Within PW6B95-D3(BJ)//ωB97X-D3(BJ), the gas-phase ligand exchange MoCp2Cl2 + AlCl3 → MoCpCl3 + AlCpCl2 (remark: not checked against measurements; spin-contaminated) is found to have a transition-state enthalpy at 298 K (relative to the separated reactants, singlet path, step 2 of 2) of 65.8 kJ/mol.
Ge–Si bond cleavage in GeH(SiH$_{3}$)$_{2}$-SiH$_{3}$ (a cluster model of SiGe) by HF together with H$_{3}$O⁺ in aqueous solution (dissociative pathway, +3 explicit H2O, 1 M etchant preassociated) was studied in ωB97M-V/SMD//B3LYP-D4 (remark: this method missed its lab check; ωB97M-V's barriers for Ge and SiGe are far above those from measured etch rates), where its gas-phase electronic part of the Gibbs energy barrier at 25 °C equals 86.0 kJ/mol, its continuum solvation part of the Gibbs energy barrier at 25 °C equals 49.5 kJ/mol, its zero-point part of the Gibbs energy barrier at 25 °C equals 0.1 kJ/mol, its thermal enthalpy part of the Gibbs energy barrier at 25 °C equals 2.5 kJ/mol and its entropic (-TΔS) part of the Gibbs energy barrier at 25 °C equals 49.9 kJ/mol.
silicon-assisted abstraction RhCl(CO)$_{2}$* + Si* → Rh(CO)$_{2}$* + SiCl* on Rh(211) precovered with 3.7 Si per nm² (1.07 nm² of surface per periodic cell) was studied in r2SCAN+rVV10//rev-vdW-DF2 (remark: the same calculation in rev-vdW-DF2 missed its lab check on clean surfaces' barriers; the slab's lower magnetic state isn't used; the clean surface's value is doubtful), where its energy of the transition state less that on the clean surface, both relative to the gas equals -0.33 eV.
The band of the antisymmetric Si-O stretch of OH bonded to Si (mixed with the bend of OH bonded to Si; 2 modes per cell) at the reacting site before the step O-H* + HfCl4 → O-HfCl3* + HCl on α-quartz SiO$_{2}$(0001) with 9.7 geminal silanols per nm² (cell covering 1.4 square nanometres) was studied in r2SCAN+rVV10 (remark: such values missed their lab check in r2SCAN+rVV10), where its harmonic wavenumber of the band's lowest mode equals 951 cm-1 and its harmonic wavenumber of the band's highest mode equals 961 cm-1.